Computed values

amorphous In-Ga-Zn oxide (In:Ga:Zn = 1:1:2), In atom (bonded to 6 O; 2.84 Å from the defect) at interstitial H (charge -1; as a hydroxyl; nearest metals Ga at 2.3 Å, Ga at 2.4 Å, In at 2.8 Å, In at 2.8 Å and Zn at 2.9 Å) | HSE06 on r²SCAN geometries (remark: such values missed their lab check, which had only other elements; a learned potential made the glass; it may ionize in a larger cell; metals trap two of the electrons, and in HSE06 such forms are almost never as stable as charge +1; includes a lasting rearrangement of the glass) | quadrupole coupling C_Q of ¹¹⁵In 333 MHz
O vacancy near the amorphous-Al2O3/bixbyite-In2O3(001) interface, 1.1 Å into the amorphous Al2O3 from interface 2, at a site bonded to 3 Al + 1 In, Fermi level at the VBM of bixbyite In2O3, against O2 molecules | HISS (remark: one site in one model; not checked against measurements) | formation energy (charge 0) 5.82 eV
GaN(10-10), with one NH2 on each top Ga and one H on each top N, band of the Ga-N stretch of NH bonded to Ga and Si (mixed with the Si-N stretch of NH bonded to Ga and Si; one mode per cell) at the reacting site after the step N-H* + SiMe3(NMe2) → N-SiMe3* + HNMe2, 1.0 nm² cell | r²SCAN+rVV10 (remark: the product may have lower forms) | harmonic wavenumber 499 cm-1 | harmonic wavenumber with D in place of H 443 cm-1
reconstructed (101) surface of α-cristobalite SiO2 with NH2, in which 4.9 NH2 per nm² have been replaced by F, simulation cell with a 1.63 nm² cross-section parallel to the surface | r²SCAN+rVV10 (remark: a rebuilt layer, which a real surface needn't reach; from a provisional projection; the surface is metastable, as it has a lower form) | mean ICOHP of the intact back bonds to O before the modification (surface Si bonded to 1 F of the added atoms) -8.98 eV | mean ICOHP of the intact back bonds to O after the modification (surface Si bonded to 1 F of the added atoms) -9.13 eV
hydroxyl-covered monoclinic ZrO2(-111) with a bridging OH density of 4.5 × 10¹⁴ cm⁻², N atom (in C7H11NZr; bonded to 2 C and Zr, and to Zr of the surface) of the adsorbed product of the step O-H* + O-Zr(C5H5)(NMe2)2* → (O)2Zr(C5H5)(NMe2)* + HNMe2 (earlier: ZrCp(NMe2)3 binds at O-H and loses NMe2 as HNMe2), coverage 0.75 × 10¹⁴ cm⁻² | r²SCAN ΔSCF on r²SCAN+rVV10 geometries (remark: its lab check passed, but had no case like this; the product may have lower forms) | core-level N 1s binding energy (from the vacuum level of the adsorbate-free surface, calibrated to one measured line) 402.55 eV
Bi_4 adsorbed on pristine β-Si3N4(0001), most stable 3D or vertical isomer | r²SCAN+rVV10 (remark: the surface is metastable, as it has a lower form) | shortest Bi-Bi distance within the cluster 3.02 Å | shortest distance to a surface N atom 2.23 Å | net Bader charge on the cluster 1.64 e | net Hirshfeld spin moment on the cluster 0.0 μB | adhesion energy against the free cluster frozen in this shape (positive if bound) 10.04 eV
a Si dangling bond (backed by two Si and one O) with added H near the interface of Al-doped HfO2/SiO2 on Si(001), 0.5 Å into the Si from interface 4, the lower (001) face of Si against SiO2 | HSE06 (remark: one site in one model) | net spin moment (charge state 0) 0.00 μB
one adsorbed Ni atom on an Ta(100) substrate | transition-state theory on r²SCAN+rVV10 (remark: this method missed its lab check on barriers) | rate per path of hopping in the easiest direction (25 °C) 1.1e-10 s⁻¹ | rate per path of hopping in the easiest direction (100 °C) 3.6e-06 s⁻¹ | rate per path of hopping in the easiest direction (250 °C) 0.52 s⁻¹ | rate per path of hopping in the easiest direction (400 °C) 370 s⁻¹
transition state for the gas-phase protolysis reaction Mo(OH)2Cl3 + H2O → Mo(OH)3Cl2 + HCl, reaction path with spin multiplicity 2 | ωB97X-D3(BJ) | magnitude of the imaginary frequency 420 cm-1 | total Hirshfeld charge on the first reactant's atoms 0.02 e | net spin population on the first reactant's atoms 0.99
ZB AsIn, vanadium incorporated on the In sublattice, charge q = 0, 2S = 2 | r²SCAN + T-matrix and Boltzmann transport (remark: this method missed its lab check; leaves out scattering by the defect's spin or reorientation; the host's gap nearly or wholly closes in this functional) | threshold defect concentration (lowering the lattice thermal conductivity at 300 K by 10%) 2.8e+19 cm⁻³ | threshold defect concentration (lowering the lattice thermal conductivity at 300 K by 50%) 4.3e+20 cm⁻³
the gas-phase silylation InF3 + SiH2Cl2 → In(SiHCl2)F2 + HF | PW6B95-D3(BJ)//ωB97X-D3(BJ) (remark: not checked against measurements) | reaction enthalpy at 298 K -9.4 kJ/mol
wurtzite AlN (space group P63mc), C on Al's site, net spin 1 μB at charge -2 and 0 μB at charge -3, in a metastable form at charge -2 | r2SCAN (remark: one charge is never the lowest (negative U); this method missed its lab check) | transition level above valence band (-2/-3) 4.10 eV | transition level below conduction band (-2/-3) 0.81 eV
clean rutile GeO2(110) surface, etch step CF3I(g) → CF3 (on 1 O) + I (on 1 Ge) (CF3I breaking its C-I bond), computational cell spanning 1.07 nm² in the surface plane | transition-state theory on RPBE//r²SCAN+rVV10 (remark: not checked against measurements; sensitive to the slab's thickness) | log10 of the rate of crossing the barrier in s⁻¹ (from the gas at 1 Torr, per free site, 25 °C) -34.9 | log10 of the rate of crossing the barrier in s⁻¹ (from the gas at 1 Torr, per free site, 250 °C) -19.4 | log10 of the rate of crossing the barrier in s⁻¹ (from the gas at 1 Torr, per free site, 600 °C) -10.9
isolated Ru atom on a WS2 monolayer under 3% in-plane biaxial tensile strain | transition-state theory on PBEsol with r²SCAN+rVV10's prefactor (remark: the same calculation in r2SCAN+rVV10 missed its lab check on barriers) | rate per path of hopping in the easiest direction (25 °C) 7.8e-06 s⁻¹ | rate per path of hopping in the easiest direction (100 °C) 0.031 s⁻¹ | rate per path of hopping in the easiest direction (250 °C) 380 s⁻¹ | rate per path of hopping in the easiest direction (400 °C) 72000 s⁻¹
breaking of the germanium–germanium bond in GeH(OH)2-GeH3 (a molecular model of germanium) by the HF2⁻ anion with the NH4⁺ cation in water, microsolvated by 3 additional H2O, c(preassociated etchant) = 1 mol/L, associative path | ωB97M-V/SMD//B3LYP-D4 (remark: this method missed its lab check; ωB97M-V's barriers for Ge and SiGe are far above those from measured etch rates) | gas-phase electronic part of the Gibbs energy barrier at 25 °C 60.6 kJ/mol | continuum solvation part of the Gibbs energy barrier at 25 °C 12.2 kJ/mol | zero-point part of the Gibbs energy barrier at 25 °C 5.8 kJ/mol | thermal enthalpy part of the Gibbs energy barrier at 25 °C -1.7 kJ/mol | entropic (-TΔS) part of the Gibbs energy barrier at 25 °C 55.8 kJ/mol
amorphous Ga-Zn-O with Ga:Zn = 1:1, O atom (bonded to 1 Ga and 3 Zn; 3.13 Å from the defect) at an O vacancy holding two H (charge +2; as one H on metal and a hydroxyl; the missing O was bonded to 2 Ga and 1 Zn; nearest metals Ga at 1.7 Å, Ga at 1.9 Å, Zn at 2.3 Å, Zn at 2.7 Å and Ga at 3.4 Å) | HSE06 on r²SCAN geometries (remark: such values missed their lab check; a learned potential made the glass) | quadrupole coupling C_Q of ¹⁷O 1.97 MHz
amorphous In-Zn-O with In:Zn = 1:3, O atom (bonded to 1 In and 3 Zn; 2.86 Å from the defect) at interstitial H (charge -1; as H on metal; nearest metals Zn at 1.5 Å, Zn at 1.8 Å, Zn at 2.1 Å, Zn at 2.7 Å and Zn at 3.1 Å) | LAK on r²SCAN geometries (remark: such values missed their lab check; a learned potential made the glass; usually not the lowest form at this charge) | quadrupole coupling C_Q of ¹⁷O -1.91 MHz
amorphous InGaZnO4 with 6.9 OH per nm², band of the Al-O stretch of OH bonded to Al and Zn (mixed with the Al-O stretch of OH bonded to Al and In; one mode per cell) at the reacting site after the step O-AlCl2* + H2O → O-AlCl(OH)* + HCl (earlier: AlCl3 monomer binds at O-H and loses Cl as HCl), 1.2 nm² cell | rev-vdW-DF2 (remark: one small patch, and a learned potential made the glass; the product may have lower forms) | mean length of the stretching bonds 1.802 Å
BN (space group F-43m, cubic), substitutional C on the B site at a perfect screw dislocation, b = 1/2⟨110⟩, line direction ⟨110⟩, lowest-energy core structure found, one defect per 10.2 Å of line | r2SCAN | distance from C to its nearest atom (in the bulk, charge +1) 1.51 Å | Löwdin charge of C (in the bulk, charge +1) 0.44 e
gaseous Ge(dmae)2, name: bis(2-dimethylaminoethoxo)germanium | binary-encounter-Bethe (BEB) theory on G0W0 levels//ωB97X-D3(BJ) (remark: not checked against measurements) | electron energy at the peak of the ionization cross section 74 eV
C11b MoSi2 (112)[1-10] symmetric tilt grain boundary containing interstitial O, area per solute atom of 0.82 nm² | RPBE (remark: not checked against measurements) | Rice-Wang change in the work of separation per solute atom (negative if embrittling) (solute left where the cleavage finds it) -1.89 eV
HfO2(-111) (monoclinic, fluorinated, F coverage 18.3 nm⁻²), C atom (bonded to 3 H, and to Hf of the surface) of intact adsorbed AlMe3, coverage 0.76 × 10¹⁴ cm⁻² | PBEsol ΔSCF on r²SCAN+rVV10 geometries (remark: not checked against measurements; the surface is metastable, as it has a lower form; partly dissociated, with a bond stretched by over 18%; at best metastable, as a reacted form is lower; a bond of the surface opens) | core-level C 1s binding-energy shift (relative to C bonded to 3 H and Al in gaseous AlMe3) 0.57 eV
hydroxylated (0001) surface of α-Al2O3 with a bridging OH density of 15.3 nm⁻², C atom (in C2H5Ga; bonded to 3 H and C) of the adsorbed product of the step O-H* + O-GaEt2* → (O)2GaEt* + C2H6 (earlier: GaEt3 binds at O-H and loses Et as C2H6), coverage 0.73 × 10¹⁴ cm⁻² | r²SCAN+rVV10 (remark: the product may have lower forms) | shortest bond length C-H 1.09 Å | longest bond length C-H 1.10 Å | bond length C-C 1.53 Å | height above the adsorbate-free surface's top heavy atom 3.2 Å
O vacancy near the amorphous SiO2/β-Ga2O3(-201) interface, 0.9 Å from interface 2 on the β-Ga2O3 side, 3-fold Ga-coordinated site | TASK (remark: one site in one model; not converged with the cell's size; the same calculation in HSE06 missed its lab check) | effective correlation energy U (charge +1) -0.89 eV
amorphous In-Ga-O with In:Ga = 1:1, O atom (bonded to 2 In and 1 Ga; 2.62 Å from the defect) at interstitial H (charge -1; as H on metal; nearest metals In at 1.8 Å, In at 2.0 Å, Ga at 3.1 Å, Ga at 3.5 Å and Ga at 3.7 Å) | LAK on r²SCAN geometries (remark: such values missed their lab check; a learned potential made the glass; usually not the lowest form at this charge) | quadrupole coupling C_Q of ¹⁷O 4.16 MHz
uncovered (0001) face of cobalt, Cl atom (in Cl3OW; bonded to W, and to Co of the surface) of reacted WOCl4 (split into Cl3OW (on Co) and Cl (on Co)), coverage 1.19 × 10¹⁴ cm⁻² | r²SCAN on r²SCAN+rVV10 geometries (remark: other products may be lower) | Bader charge of Cl (ground state) -0.53 e | Bader charge of Cl (with the core hole, counting its charge) -0.02 e | adsorbate's gain of Bader electrons with the core hole (which overstates the charge transfer) 0.70
amorphous In-Ga oxide (In:Ga = 3:1), O atom (bonded to 3 In and 1 Ga; 2.70 Å from the defect) at interstitial H (charge -1; as a hydroxyl; nearest metals In at 2.4 Å, In at 2.6 Å, In at 2.8 Å, In at 2.8 Å and In at 3.5 Å) | r2SCAN (remark: such values missed their lab check; a learned potential made the glass; it may ionize in a larger cell; metals trap two of the electrons, and in HSE06 such forms are almost never as stable as charge +1; includes a lasting rearrangement of the glass) | quadrupole coupling C_Q of ¹⁷O 2.92 MHz | field-gradient asymmetry η 0.47
SiF2I* → SiF2* + I* elementary reaction on Si-terminated ZrSi2 ((021) facet, axes c < a < b) | rev-vdW-DF2 (remark: not checked against measurements) | reaction energy (each species adsorbed separately) -0.88 eV
reaction HI* → H* + I* on Ru(0001) precovered with 0.6 cymene per nm², 1.59 nm² cell, cymene: p-cymene | optB88-vdW//rev-vdW-DF2 (remark: the same calculation in rev-vdW-DF2 missed its lab check on clean surfaces' barriers; the path may rise further; any barrier to entering the layer is left out; only an estimate, as no saddle converged) | energy of the transition state relative to the gas-phase reactant -0.61 eV
B4 OZn, Ag incorporated on the Zn sublattice adjacent to a Zn vacancy, charge +1, spin 1, about C1 symmetry, nucleus: O with 1 Ag at 1.89 Å and 2 Zn at 1.92 to 1.93 Å, 3.67 Å from the atom with the most spin | HSE06 (remark: the ground state is unsure) | principal ¹⁷O hyperfine value (smallest in size) -1.40 MHz | principal ¹⁷O hyperfine value (middle in size) -10.7 MHz | principal ¹⁷O hyperfine value (largest in size) 13.4 MHz | core-polarization part of the isotropic ¹⁷O hyperfine coupling -0.89 MHz
La-doped polar orthorhombic (Pca2_1) HfO2 with La on 6.25% of cation sites, compensating vacancies on 1.56% and uncompensated vacancies on 1.56% of the O sites, fully relaxed, one Hf30La2O62 SQS, uniform shift-across (SA) switching path through Pbcm, O passing through the cation planes | HSE06 on r²SCAN+rVV10 geometries (remark: an electronic state is unsure; a structure wasn't relaxed in its final electronic state) | calculated band gap (at the transition state) 1.86 eV
ZnTe (space group F-43m), Sb on Zn's site, in its lowest form at each charge | DD-r²SCAN (remark: not checked against measurements) | isotropic principal value of the elastic dipole (positive if it expands the crystal) (charge +1, Fermi level at the valence band top) 9.2 eV